[DFT (LDA)] SrZrTeO6 [P312, No. 149], neutral O vacancy (VO), 27-atom cell, μi = μi(pure element) (remark: doubtful: it includes the strain energy of another functional's geometry): ΔEf = 3.5 eV
[HSE03] CaZn [R-3m]: density of states within about 0.4 eV of the Fermi energy = 0.646 states/eV per atom